Computed values

At the r2SCAN meta-GGA level, 10H-ZnS (P63mc) (-0.8% biaxial strain in the (0001) plane) shows a calculated smallest direct gap of 2.737 eV. Experimentally, unstrained ZnS (β, F-43m) has a band gap of 3.6 eV (0 K).
At the PBEsol+D3(BJ) level, InSCl (P21/m) shows a calculated band gap of 2.15 eV.
At the HSE06 hybrid DFT level, RbLiWO4 (I-4) (-3.6% axial strain along [001] at fixed cross-section) shows a calculated smallest direct gap of 6.549 eV.
At the HSE06 hybrid DFT level, TiAsSe (C2/m) shows a volume of 17.6 Å³/atom.
According to DFT (PBEsol), Cd2TeS (P-4m2) has a highest zone-centre vibration of the computed cell of 251.8 cm⁻¹ and an energy of mixing from CdTe and CdS in the F-43m structure of 37.92 meV/atom.
At the r2SCAN meta-GGA level, Ba3Y4O9 (R3) shows a static permittivity of 23.7.
According to r2SCAN meta-GGA, Li5Pt (P4/mmm) (remark: without LO-TO splitting) has a top optical phonon of 460 cm-1.
According to LAK, Cd5Zn (P-6m2) (using the Mg5Zn cell parameters) has a density of states within about 0.2 eV of the Fermi level of 0.325 states/eV per atom.